Relaxed structures from a DFT study of interstitial O at the Si core of the basal 90° Shockley partial in SiC (P63mc)

They can include metastable forms and reference structures, such as a clean host or a free molecule. Learned potentials proposed many of the starting structures, and made any amorphous part.

The defect in the dipole's cell (C448OSi448, charge +2), relaxed in r2SCAN:
897
Lattice="19.5304 -20.1947 -1.4829 17.7455 20.1947 1.5496 0 0 12.3107" pbc="T T T"
C 7.018 -2.978 -0.084
Si 5.341 -2.251 -0.101
C 19.107 -17.968 -0.017
Si 20.907 -17.341 -0.024
C 15.685 -15.428 0.002
C 20.983 -15.446 -0.004
Si 17.465 -14.798 0.003
Si 22.777 -14.822 0
C 17.498 -12.907 0.018
C 22.815 -12.915 0.023
Si 15.735 -12.278 0.022
Si 21.044 -12.279 0.022
Si 26.389 -12.314 0.044
C 10.428 -10.423 0.027
C 15.737 -10.4 0.035
C 21.058 -10.381 0.037
C 26.402 -10.394 0.049
Si 13.964 -9.784 0.036
Si 19.278 -9.754 0.04
Si 24.625 -9.742 0.044
C 8.652 -7.953 0.006
Si 10.425 -7.359 0.038
C 31.842 -5.335 0.042
Si 6.942 -4.851 -0.033
Si 28.216 -4.612 0.042
C 33.772 -2.824 0.016
C 28.23 -2.636 0.023
Si 32.018 -2.177 0.014
C 13.946 -7.906 0.051
C 19.262 -7.855 0.055
C 24.628 -7.817 0.055
C 29.99 -7.845 0.059
Si 15.701 -7.26 0.058
Si 21.035 -7.219 0.058
Si 26.412 -7.175 0.052
C 10.418 -5.511 0.061
C 15.651 -5.377 0.079
C 20.989 -5.321 0.071
C 26.406 -5.238 0.057
Si 12.144 -4.822 0.082
Si 17.398 -4.726 0.08
Si 22.761 -4.673 0.069
C 12.087 -2.937 0.127
C 17.28 -2.833 0.1
C 22.658 -2.77 0.076
Si 15.479 -2.219 0.115
Si 20.8 -2.179 0.093
Si 26.314 -2.079 0.075
C 15.243 -0.334 0.142
C 20.542 -0.297 0.131
C 26.049 -0.184 0.085
Si 18.734 0.332 0.12
Si 24.04 0.435 0.115
Si 10.324 -2.409 0.153
Si 13.416 0.278 0.191
C 9.896 -0.576 0.448
C 8.311 -0.558 1.1
Si 7.896 -2.391 1.442
C 2.936 -0.315 1.421
Si 4.764 0.296 1.37
C 4.937 2.187 1.434
Si 6.777 2.769 1.44
Si 18.252 -17.33 1.525
C 23.655 -15.467 1.534
C 18.326 -15.439 1.539
Si 14.831 -14.778 1.546
Si 20.112 -14.807 1.539
Si 7.772 -7.348 1.538
C 7.786 -5.494 1.521
C 4.446 -2.873 1.451
Si 2.724 -2.211 1.457
Si 34.699 -2.193 1.549
Si 29.255 -2.101 1.543
C 34.904 -0.295 1.529
C 29.708 -0.231 1.456
Si 36.704 0.334 1.524
Si 31.502 0.378 1.513
C 31.589 2.266 1.537
Si 33.374 2.884 1.54
C 6.817 4.678 1.494
Si 10.437 10.423 1.546
C 15.808 12.308 1.533
C 21.105 12.29 1.534
Si 17.592 12.933 1.53
Si 22.877 12.893 1.535
Si 12.259 12.955 1.535
C 17.656 14.825 1.512
C 22.916 14.767 1.512
Si 14.127 15.471 1.516
Si 19.447 15.455 1.505
C 19.566 17.352 1.476
Si 17.827 17.996 1.482
C 14.854 -12.899 1.559
C 20.151 -12.907 1.557
C 25.488 -12.941 1.576
Si 13.09 -12.276 1.561
Si 18.384 -12.279 1.561
Si 23.714 -12.29 1.567
C 13.088 -10.413 1.573
C 18.392 -10.39 1.576
C 23.73 -10.38 1.58
Si 11.313 -9.811 1.57
Si 16.616 -9.765 1.578
Si 21.948 -9.746 1.58
Si 27.295 -9.748 1.59
C 11.305 -7.951 1.578
C 16.595 -7.876 1.594
C 21.94 -7.838 1.594
C 27.305 -7.813 1.592
Si 13.058 -7.302 1.593
Si 18.359 -7.24 1.597
Si 23.719 -7.198 1.596
Si 29.096 -7.187 1.591
C 13.025 -5.429 1.617
C 18.306 -5.351 1.614
C 23.686 -5.289 1.606
C 29.118 -5.249 1.585
Si 9.549 -4.918 1.601
Si 14.757 -4.755 1.623
Si 20.064 -4.709 1.615
Si 30.954 -4.685 1.575
Si 25.469 -4.632 1.603
C 19.945 -2.815 1.629
C 31.037 -2.78 1.556
C 25.393 -2.713 1.611
Si 18.124 -2.199 1.637
Si 23.518 -2.145 1.622
C 23.271 -0.259 1.647
Si 21.415 0.358 1.642
C 10.502 2.084 1.645
C 15.92 2.204 1.641
C 21.235 2.244 1.622
C 26.412 2.396 1.623
Si 12.292 2.768 1.642
Si 17.674 2.847 1.628
Si 22.963 2.901 1.628
Si 28.146 3.026 1.575
C 12.229 4.671 1.599
C 17.598 4.733 1.602
C 22.906 4.776 1.598
C 28.17 4.86 1.556
Si 8.623 5.286 1.559
Si 14.009 5.332 1.597
Si 19.357 5.381 1.599
Si 24.651 5.436 1.589
Si 29.94 5.448 1.562
C 8.634 7.219 1.553
C 13.988 7.238 1.574
C 19.33 7.269 1.578
C 24.638 7.301 1.574
C 29.949 7.311 1.57
Si 12.202 7.859 1.567
Si 17.549 7.887 1.574
Si 22.863 7.909 1.577
Si 28.176 7.918 1.57
C 12.211 9.771 1.55
C 17.551 9.776 1.555
C 22.858 9.775 1.561
Si 15.778 10.407 1.55
Si 21.089 10.406 1.554
Si 26.398 10.381 1.566
C 9.562 -3.089 1.664
C 14.654 -2.862 1.652
Si 12.867 -2.262 1.675
C 17.899 -0.315 1.654
Si 16.085 0.311 1.671
C 12.57 -0.38 1.756
Si 26.666 0.569 1.826
Si 10.699 0.184 1.888
Si 7.494 0.208 2.749
C 5.623 -0.357 2.88
Si 28.846 0.548 2.892
Si 6.942 -4.851 3.045
C 7.018 -2.978 2.994
Si 5.341 -2.251 2.977
Si 2.083 0.325 2.972
C 7.682 2.106 2.969
C 2.242 2.217 2.992
Si 4.057 2.83 2.982
Si 5.929 5.335 3.035
C 20.299 14.811 3.048
Si 22.079 15.426 3.043
Si 16.797 15.463 3.049
C 16.916 17.361 3.029
C 19.103 -17.968 3.061
Si 20.904 -17.341 3.054
C 15.683 -15.43 3.08
C 20.982 -15.447 3.074
Si 17.462 -14.8 3.081
Si 22.776 -14.822 3.077
C 17.498 -12.908 3.097
C 22.815 -12.915 3.1
Si 15.735 -12.278 3.101
Si 21.043 -12.281 3.1
Si 26.389 -12.313 3.122
C 10.428 -10.424 3.106
C 15.737 -10.4 3.115
C 21.056 -10.383 3.116
C 26.402 -10.391 3.126
Si 13.964 -9.784 3.116
Si 19.277 -9.756 3.118
Si 24.624 -9.742 3.122
C 8.652 -7.954 3.083
C 13.946 -7.906 3.13
C 19.259 -7.858 3.134
C 24.624 -7.82 3.133
C 29.984 -7.833 3.13
Si 10.425 -7.359 3.116
Si 15.701 -7.261 3.137
Si 21.031 -7.224 3.136
Si 26.409 -7.176 3.134
C 10.418 -5.511 3.138
C 20.983 -5.328 3.15
C 31.833 -5.328 3.116
C 26.398 -5.246 3.141
Si 22.752 -4.682 3.15
Si 28.199 -4.591 3.117
C 33.76 -2.82 3.089
C 28.193 -2.605 3.093
Si 31.999 -2.17 3.088
C 32.271 -0.278 3.053
Si 34.067 0.346 3.066
C 34.208 2.236 3.076
C 29.002 2.391 3.079
Si 9.539 2.692 3.137
Si 30.767 2.943 3.084
C 9.523 4.626 3.116
C 14.923 4.712 3.141
C 20.26 4.75 3.136
C 25.533 4.833 3.132
C 30.806 4.809 3.092
Si 11.313 5.295 3.129
Si 16.692 5.36 3.135
Si 22.011 5.401 3.132
Si 27.289 5.467 3.107
C 11.308 7.218 3.108
C 16.664 7.257 3.115
C 21.988 7.28 3.115
C 27.29 7.321 3.108
Si 9.529 7.861 3.093
Si 14.879 7.873 3.111
Si 20.21 7.897 3.112
Si 25.515 7.916 3.112
C 9.539 9.784 3.083
C 14.885 9.771 3.092
C 20.208 9.776 3.096
C 25.511 9.772 3.105
Si 13.109 10.408 3.088
Si 18.438 10.409 3.091
Si 23.739 10.395 3.097
C 13.139 12.32 3.075
C 18.464 12.303 3.072
C 23.744 12.264 3.079
Si 14.932 12.937 3.071
Si 20.241 12.924 3.069
C 14.995 14.834 3.056
C 15.652 -5.377 3.157
Si 12.144 -4.822 3.16
Si 17.399 -4.728 3.158
C 12.087 -2.938 3.205
C 17.282 -2.835 3.176
C 22.64 -2.781 3.16
Si 10.324 -2.409 3.231
Si 15.479 -2.22 3.191
Si 20.799 -2.18 3.165
Si 26.245 -2.073 3.177
C 15.24 -0.336 3.216
C 20.573 -0.295 3.169
Si 18.751 0.331 3.177
Si 24.044 0.389 3.225
C 13.232 2.169 3.192
C 18.587 2.222 3.164
C 23.848 2.274 3.167
Si 15 2.82 3.173
Si 20.33 2.867 3.157
Si 25.548 2.98 3.165
C 25.845 -0.213 3.313
Si 13.414 0.277 3.268
C 9.896 -0.576 3.526
C 8.311 -0.558 4.178
Si 4.764 0.296 4.449
C 4.446 -2.873 4.529
Si 7.896 -2.391 4.519
Si 2.725 -2.211 4.536
C 2.937 -0.315 4.501
C 29.616 -0.203 4.46
C 4.937 2.187 4.512
Si 6.777 2.769 4.518
C 18.017 19.893 4.544
Si 18.245 -17.332 4.602
C 23.655 -15.467 4.612
C 18.323 -15.441 4.617
Si 14.826 -14.784 4.622
Si 20.11 -14.808 4.617
C 14.851 -12.903 4.637
C 20.151 -12.908 4.636
Si 13.086 -12.282 4.64
Si 18.383 -12.28 4.639
Si 23.714 -12.29 4.644
Si 11.313 -9.813 4.648
Si 7.772 -7.349 4.616
C 7.786 -5.495 4.599
Si 30.945 -4.675 4.649
C 31.017 -2.769 4.627
Si 34.693 -2.192 4.622
Si 29.229 -2.068 4.606
C 34.891 -0.295 4.607
Si 36.696 0.335 4.602
Si 31.416 0.379 4.56
C 31.581 2.265 4.611
Si 33.361 2.88 4.616
Si 28.152 3.016 4.634
C 6.817 4.678 4.572
C 28.167 4.857 4.637
Si 8.623 5.286 4.637
Si 29.94 5.444 4.636
C 8.634 7.218 4.631
C 29.949 7.309 4.647
Si 12.201 7.86 4.645
Si 17.55 7.887 4.65
Si 22.861 7.91 4.649
C 12.209 9.773 4.627
C 17.551 9.775 4.632
C 22.857 9.776 4.637
Si 10.434 10.429 4.62
Si 15.778 10.406 4.628
Si 21.089 10.407 4.631
Si 26.398 10.381 4.644
C 15.81 12.308 4.611
C 21.105 12.29 4.612
Si 17.593 12.933 4.608
Si 22.877 12.893 4.613
Si 12.256 12.961 4.61
C 17.658 14.825 4.59
C 22.916 14.767 4.59
Si 14.122 15.474 4.591
Si 19.448 15.455 4.583
C 19.568 17.351 4.554
Si 17.829 17.996 4.561
C 25.487 -12.942 4.653
C 13.087 -10.417 4.652
C 18.392 -10.391 4.655
C 23.729 -10.381 4.658
Si 16.616 -9.766 4.657
Si 21.947 -9.748 4.659
Si 27.295 -9.748 4.668
C 11.306 -7.952 4.656
C 16.595 -7.876 4.673
C 21.937 -7.84 4.673
C 27.304 -7.813 4.672
Si 13.058 -7.302 4.671
Si 18.359 -7.24 4.676
Si 23.715 -7.202 4.675
Si 29.093 -7.184 4.665
C 13.025 -5.429 4.694
C 18.306 -5.351 4.693
C 23.678 -5.295 4.688
C 29.11 -5.242 4.656
Si 9.549 -4.919 4.678
Si 14.757 -4.755 4.701
Si 20.064 -4.708 4.693
Si 25.459 -4.643 4.689
C 9.563 -3.089 4.742
C 14.655 -2.862 4.729
C 19.946 -2.813 4.706
C 25.363 -2.737 4.71
Si 18.125 -2.198 4.713
Si 23.49 -2.144 4.71
C 17.9 -0.313 4.715
C 23.18 -0.265 4.729
Si 16.086 0.311 4.74
Si 21.378 0.355 4.71
C 10.502 2.084 4.723
C 15.919 2.204 4.713
C 21.22 2.244 4.698
C 26.408 2.389 4.708
Si 12.292 2.768 4.719
Si 17.673 2.846 4.697
Si 22.95 2.902 4.692
C 12.229 4.671 4.677
C 17.598 4.733 4.675
C 22.901 4.778 4.672
Si 14.009 5.332 4.674
Si 19.356 5.38 4.668
Si 24.646 5.44 4.667
C 13.988 7.239 4.652
C 19.33 7.269 4.652
C 24.636 7.304 4.655
Si 28.176 7.915 4.651
Si 12.868 -2.262 4.753
C 12.571 -0.38 4.834
Si 10.7 0.184 4.966
Si 26.587 0.549 4.951
Si 7.494 0.208 5.827
C 5.624 -0.358 5.958
Si 2.08 0.324 6.049
Si 28.799 0.525 5.952
C 7.683 2.106 6.046
C 19.1 -17.969 6.137
Si 20.902 -17.342 6.131
Si 6.942 -4.851 6.123
C 7.018 -2.979 6.072
Si 5.341 -2.251 6.055
C 32.228 -0.274 6.112
Si 34.038 0.346 6.136
C 2.24 2.216 6.07
Si 4.057 2.83 6.06
Si 5.929 5.335 6.112
C 13.139 12.32 6.148
C 18.464 12.304 6.15
Si 14.932 12.938 6.146
Si 20.24 12.924 6.147
C 14.994 14.836 6.13
C 20.299 14.811 6.126
Si 22.08 15.426 6.121
Si 16.796 15.463 6.125
C 16.913 17.362 6.104
C 15.679 -15.434 6.158
C 20.981 -15.447 6.152
Si 17.459 -14.802 6.159
Si 22.776 -14.822 6.155
C 17.496 -12.91 6.175
C 22.815 -12.915 6.178
Si 15.733 -12.282 6.178
Si 21.043 -12.281 6.178
Si 26.389 -12.314 6.199
C 10.427 -10.427 6.184
C 15.736 -10.403 6.193
C 21.057 -10.383 6.195
C 26.402 -10.394 6.203
Si 13.964 -9.786 6.193
Si 19.277 -9.755 6.197
Si 24.624 -9.743 6.201
C 8.652 -7.955 6.161
C 13.946 -7.907 6.208
C 19.261 -7.856 6.212
C 24.625 -7.819 6.212
C 29.989 -7.844 6.198
Si 10.425 -7.359 6.194
Si 15.701 -7.261 6.215
Si 21.033 -7.22 6.214
Si 26.41 -7.178 6.215
C 10.418 -5.512 6.216
C 15.652 -5.376 6.235
C 20.985 -5.322 6.231
C 31.836 -5.331 6.183
C 26.398 -5.244 6.225
Si 12.144 -4.822 6.237
Si 17.398 -4.725 6.236
Si 22.756 -4.676 6.235
Si 28.199 -4.597 6.194
C 33.757 -2.818 6.16
C 28.187 -2.608 6.173
Si 20.791 -2.176 6.249
Si 31.995 -2.168 6.152
C 20.519 -0.295 6.233
Si 18.724 0.332 6.249
C 18.571 2.224 6.237
C 34.2 2.234 6.152
C 23.816 2.291 6.246
C 28.988 2.366 6.151
Si 9.539 2.692 6.215
Si 15.002 2.82 6.25
Si 20.308 2.875 6.223
Si 30.754 2.93 6.152
Si 25.53 2.976 6.231
C 9.523 4.626 6.194
C 14.925 4.711 6.218
C 20.251 4.756 6.209
C 25.525 4.829 6.213
C 30.799 4.799 6.17
Si 11.314 5.294 6.207
Si 16.694 5.36 6.211
Si 21.998 5.418 6.196
Si 27.288 5.449 6.187
C 11.308 7.218 6.185
C 16.666 7.256 6.192
C 21.983 7.291 6.187
C 27.289 7.309 6.19
Si 9.529 7.861 6.17
Si 14.88 7.872 6.188
Si 20.207 7.901 6.188
Si 25.515 7.916 6.19
C 9.538 9.784 6.157
C 14.885 9.771 6.169
C 20.205 9.779 6.173
C 25.512 9.772 6.183
Si 13.109 10.408 6.163
Si 18.437 10.411 6.168
Si 23.739 10.393 6.174
C 23.744 12.263 6.157
C 12.088 -2.937 6.283
C 17.282 -2.831 6.254
C 22.646 -2.772 6.261
Si 10.324 -2.409 6.309
Si 15.48 -2.218 6.269
Si 26.225 -2.083 6.254
C 15.247 -0.333 6.293
Si 13.417 0.278 6.345
Si 23.93 0.404 6.28
C 13.234 2.17 6.269
C 25.707 -0.231 6.406
C 9.897 -0.576 6.604
C 8.312 -0.558 7.256
Si 4.764 0.295 7.526
C 4.445 -2.873 7.606
Si 7.896 -2.391 7.597
Si 2.724 -2.211 7.612
C 2.937 -0.315 7.577
C 29.565 -0.218 7.559
Si 31.392 0.379 7.626
C 4.937 2.187 7.589
Si 6.777 2.769 7.595
C 6.817 4.678 7.649
C 19.565 17.352 7.632
Si 17.825 17.996 7.637
C 18.012 19.893 7.621
Si 18.246 -17.332 7.679
C 23.655 -15.467 7.689
C 18.323 -15.442 7.694
Si 14.822 -14.791 7.699
Si 20.11 -14.808 7.694
C 14.847 -12.909 7.714
C 20.15 -12.908 7.714
C 25.488 -12.942 7.731
Si 13.084 -12.286 7.715
Si 18.383 -12.28 7.716
Si 23.714 -12.29 7.722
C 13.086 -10.42 7.728
C 18.392 -10.391 7.732
C 23.73 -10.381 7.736
Si 11.313 -9.813 7.724
Si 16.616 -9.766 7.734
Si 27.296 -9.753 7.744
Si 21.95 -9.744 7.736
C 11.306 -7.952 7.733
C 27.309 -7.823 7.747
Si 7.772 -7.349 7.693
Si 13.058 -7.302 7.748
Si 29.102 -7.204 7.732
C 7.786 -5.495 7.676
C 29.131 -5.285 7.714
Si 30.956 -4.69 7.719
C 31.042 -2.783 7.693
Si 34.686 -2.192 7.697
Si 29.263 -2.112 7.677
C 34.874 -0.295 7.678
Si 36.688 0.334 7.677
C 31.572 2.259 7.687
Si 28.142 2.948 7.713
Si 33.355 2.876 7.691
Si 22.894 2.961 7.745
C 22.88 4.816 7.736
C 28.155 4.809 7.722
Si 8.623 5.286 7.714
Si 19.357 5.382 7.748
Si 29.929 5.423 7.712
Si 24.633 5.453 7.736
C 8.634 7.218 7.708
C 13.989 7.238 7.73
C 19.332 7.27 7.731
C 24.633 7.311 7.73
C 29.943 7.294 7.725
Si 12.202 7.858 7.722
Si 17.55 7.887 7.728
Si 22.857 7.912 7.727
Si 28.174 7.911 7.727
C 12.211 9.771 7.704
C 17.551 9.776 7.71
C 22.856 9.776 7.715
Si 10.436 10.424 7.693
Si 15.778 10.407 7.705
Si 21.087 10.407 7.709
Si 26.398 10.38 7.721
C 15.808 12.308 7.688
C 21.105 12.29 7.69
Si 17.592 12.934 7.685
Si 22.877 12.892 7.691
Si 12.257 12.958 7.682
C 17.656 14.826 7.667
C 22.916 14.766 7.668
Si 14.12 15.475 7.664
Si 19.447 15.455 7.66
C 16.596 -7.875 7.751
C 21.943 -7.834 7.751
Si 18.36 -7.238 7.754
Si 23.723 -7.194 7.753
C 13.025 -5.429 7.772
C 18.306 -5.348 7.771
C 23.695 -5.279 7.77
Si 9.549 -4.919 7.756
Si 14.757 -4.754 7.778
Si 20.063 -4.703 7.772
Si 25.484 -4.626 7.784
C 9.563 -3.089 7.819
C 14.655 -2.861 7.807
C 19.941 -2.806 7.789
C 25.43 -2.686 7.839
Si 12.868 -2.262 7.83
Si 18.121 -2.194 7.794
Si 23.498 -2.118 7.814
C 17.902 -0.309 7.804
C 23.077 -0.238 7.796
Si 16.086 0.313 7.824
Si 21.298 0.363 7.767
C 10.503 2.084 7.801
C 15.919 2.205 7.794
C 21.185 2.256 7.767
C 26.375 2.335 7.784
Si 12.294 2.768 7.797
Si 17.672 2.847 7.778
C 12.23 4.671 7.754
C 17.599 4.734 7.755
Si 14.011 5.331 7.752
C 12.573 -0.38 7.912
Si 10.701 0.185 8.043
Si 26.265 0.51 7.996
Si 7.494 0.208 8.904
C 5.623 -0.358 9.035
C 7.018 -2.978 9.149
Si 5.341 -2.251 9.132
Si 2.081 0.324 9.124
C 7.683 2.106 9.124
C 2.24 2.216 9.146
Si 4.057 2.83 9.137
C 19.103 -17.969 9.214
Si 20.905 -17.341 9.207
C 15.681 -15.432 9.236
C 20.982 -15.447 9.229
Si 17.462 -14.8 9.236
Si 22.777 -14.822 9.232
C 8.652 -7.954 9.238
Si 6.942 -4.851 9.2
C 33.757 -2.818 9.242
Si 31.993 -2.179 9.235
C 32.206 -0.277 9.193
Si 34.038 0.346 9.213
Si 28.936 0.412 9.175
C 34.197 2.233 9.23
C 28.984 2.287 9.24
Si 30.748 2.91 9.23
C 30.791 4.781 9.249
Si 5.929 5.335 9.19
Si 9.53 7.86 9.247
C 9.541 9.783 9.235
C 14.885 9.771 9.247
Si 13.109 10.408 9.24
Si 18.437 10.411 9.246
C 13.137 12.32 9.225
C 18.463 12.304 9.227
C 23.744 12.262 9.235
Si 14.93 12.939 9.223
Si 20.24 12.924 9.225
C 14.991 14.837 9.207
C 20.298 14.811 9.204
Si 22.079 15.426 9.198
Si 16.794 15.464 9.202
C 16.908 17.364 9.181
C 17.496 -12.909 9.252
C 22.815 -12.915 9.256
Si 15.733 -12.282 9.254
Si 21.044 -12.279 9.255
Si 26.389 -12.315 9.277
C 10.428 -10.426 9.259
C 15.736 -10.403 9.269
C 21.058 -10.38 9.272
C 26.403 -10.394 9.281
Si 13.964 -9.785 9.269
Si 19.278 -9.754 9.273
Si 24.625 -9.743 9.278
C 13.946 -7.907 9.284
C 19.262 -7.854 9.289
C 24.63 -7.819 9.289
C 29.987 -7.843 9.282
Si 10.425 -7.359 9.271
Si 15.701 -7.26 9.292
Si 21.035 -7.218 9.291
Si 26.417 -7.186 9.29
C 10.418 -5.511 9.293
C 15.652 -5.376 9.313
C 20.987 -5.32 9.307
C 26.43 -5.259 9.298
C 31.836 -5.334 9.265
Si 12.144 -4.822 9.315
Si 17.398 -4.724 9.314
Si 22.756 -4.671 9.309
Si 28.267 -4.675 9.273
C 17.281 -2.83 9.333
C 22.634 -2.769 9.33
C 28.358 -2.784 9.255
Si 15.479 -2.218 9.347
Si 20.788 -2.169 9.33
Si 26.578 -2.127 9.302
C 20.538 -0.279 9.348
C 27.296 -0.29 9.296
Si 18.728 0.337 9.346
Si 23.577 0.578 9.344
C 13.234 2.17 9.348
C 18.572 2.227 9.324
C 23.718 2.405 9.309
Si 9.54 2.692 9.292
Si 15.002 2.821 9.33
Si 20.309 2.877 9.315
Si 25.49 3.003 9.296
C 9.523 4.626 9.271
C 14.925 4.711 9.297
C 20.253 4.757 9.294
C 25.512 4.84 9.279
Si 11.314 5.294 9.284
Si 16.695 5.36 9.291
Si 21.998 5.419 9.288
Si 27.283 5.446 9.258
C 11.309 7.217 9.263
C 16.667 7.256 9.27
C 21.984 7.291 9.272
C 27.288 7.305 9.264
Si 14.88 7.872 9.266
Si 20.207 7.901 9.268
Si 25.514 7.915 9.268
C 20.205 9.779 9.251
C 25.512 9.771 9.261
Si 23.738 10.392 9.252
C 12.088 -2.937 9.36
Si 10.324 -2.409 9.386
C 15.246 -0.333 9.374
O 25.164 0.223 9.373
Si 13.417 0.278 9.424
C 9.897 -0.576 9.681
C 8.311 -0.558 10.333
Si 4.764 0.295 10.603
C 4.445 -2.873 10.683
Si 7.896 -2.391 10.674
Si 2.724 -2.211 10.69
C 2.936 -0.315 10.653
C 34.888 -0.295 10.749
Si 36.696 0.334 10.75
Si 26.368 0.521 10.686
C 4.937 2.187 10.667
Si 6.777 2.769 10.672
C 6.817 4.678 10.727
C 17.656 14.826 10.744
C 22.916 14.766 10.746
Si 14.121 15.474 10.744
Si 19.446 15.455 10.738
C 19.565 17.352 10.709
Si 17.825 17.996 10.714
C 18.012 19.893 10.692
Si 18.254 -17.33 10.757
C 23.655 -15.467 10.767
C 18.326 -15.44 10.771
Si 14.83 -14.783 10.778
Si 20.112 -14.807 10.772
C 14.849 -12.904 10.791
C 20.151 -12.907 10.79
C 25.488 -12.942 10.809
Si 13.086 -12.28 10.792
Si 18.384 -12.279 10.793
Si 23.714 -12.29 10.8
C 13.087 -10.416 10.804
C 18.392 -10.39 10.809
C 23.731 -10.38 10.813
Si 11.313 -9.812 10.801
Si 16.616 -9.765 10.811
Si 27.297 -9.753 10.824
Si 21.951 -9.743 10.813
C 11.306 -7.952 10.81
C 16.595 -7.875 10.827
C 21.945 -7.831 10.827
C 27.31 -7.823 10.828
Si 7.772 -7.348 10.771
Si 13.058 -7.302 10.825
Si 18.36 -7.238 10.831
Si 23.727 -7.191 10.828
Si 29.105 -7.208 10.831
C 7.786 -5.495 10.754
C 13.025 -5.429 10.849
C 18.306 -5.348 10.848
C 23.702 -5.272 10.838
C 29.139 -5.289 10.83
Si 9.549 -4.919 10.834
Si 20.064 -4.704 10.849
Si 30.965 -4.699 10.811
Si 25.493 -4.611 10.822
C 31.061 -2.792 10.799
C 25.458 -2.65 10.808
Si 34.692 -2.193 10.776
Si 23.518 -2.115 10.842
Si 29.288 -2.145 10.796
C 29.648 -0.245 10.755
Si 31.483 0.381 10.764
C 31.581 2.262 10.775
C 26.383 2.351 10.808
Si 33.369 2.882 10.773
Si 28.137 2.964 10.76
C 12.23 4.671 10.832
C 17.599 4.734 10.836
C 22.885 4.815 10.845
C 28.158 4.815 10.791
Si 8.623 5.286 10.792
Si 14.011 5.331 10.83
Si 19.357 5.382 10.832
Si 24.639 5.449 10.827
Si 29.93 5.428 10.786
C 8.635 7.219 10.786
C 13.989 7.238 10.807
C 19.332 7.27 10.811
C 24.635 7.308 10.81
C 29.943 7.296 10.802
Si 12.202 7.858 10.8
Si 17.55 7.887 10.807
Si 22.858 7.91 10.81
Si 28.174 7.914 10.802
C 12.211 9.771 10.782
C 17.55 9.776 10.788
C 22.856 9.776 10.794
Si 10.437 10.424 10.774
Si 15.777 10.407 10.783
Si 21.088 10.407 10.787
Si 26.398 10.38 10.799
C 15.807 12.309 10.765
C 21.105 12.29 10.768
Si 17.592 12.934 10.763
Si 22.877 12.892 10.768
Si 12.257 12.956 10.762
Si 14.757 -4.754 10.856
C 9.563 -3.089 10.897
C 14.654 -2.861 10.885
C 19.941 -2.807 10.866
Si 12.868 -2.262 10.908
Si 18.121 -2.195 10.874
C 17.902 -0.31 10.89
C 23.143 -0.233 10.922
Si 16.086 0.312 10.905
Si 21.329 0.365 10.92
C 10.503 2.084 10.878
C 15.92 2.205 10.874
C 21.199 2.255 10.868
Si 12.293 2.768 10.875
Si 17.673 2.848 10.863
Si 22.907 2.962 10.874
C 12.572 -0.38 10.99
Si 10.7 0.184 11.121
Si 7.494 0.208 11.981
C 5.623 -0.357 12.113
Si 2.082 0.324 12.202
C 7.682 2.106 12.201
C 2.241 2.217 12.224
Si 4.057 2.83 12.214
C 32.292 -0.28 12.288
Si 34.08 0.344 12.298
Si 29.127 0.553 12.271
C 34.21 2.235 12.309
C 28.968 2.349 12.321
Si 30.78 2.941 12.317
C 9.523 4.626 12.349
C 30.794 4.798 12.328
Si 5.929 5.335 12.268
Si 27.29 5.457 12.333
C 11.309 7.217 12.34
C 16.666 7.256 12.348
C 27.29 7.313 12.338
Si 9.53 7.86 12.326
Si 14.88 7.872 12.344
Si 20.207 7.901 12.348
Si 25.516 7.917 12.346
C 9.541 9.783 12.315
C 14.885 9.771 12.325
C 20.206 9.779 12.329
C 25.512 9.772 12.339
Si 13.109 10.407 12.319
Si 18.437 10.411 12.324
Si 23.739 10.393 12.331
C 13.138 12.32 12.305
C 18.463 12.304 12.305
C 23.744 12.263 12.312
Si 14.931 12.938 12.302
Si 20.24 12.924 12.303
C 14.992 14.836 12.286
C 20.298 14.811 12.281
Si 22.079 15.426 12.276
Si 16.795 15.463 12.28
C 16.912 17.362 12.259
C 13.233 2.17 12.426
C 18.579 2.224 12.406
C 23.842 2.299 12.385
Si 9.539 2.692 12.37
Si 15.001 2.82 12.408
Si 20.317 2.875 12.405
Si 25.555 2.97 12.383
C 14.924 4.711 12.375
C 20.255 4.756 12.377
C 25.536 4.823 12.354
Si 11.314 5.294 12.362
Si 16.694 5.36 12.37
Si 22.002 5.418 12.38
C 21.984 7.291 12.355
C 18.014 19.893 13.771
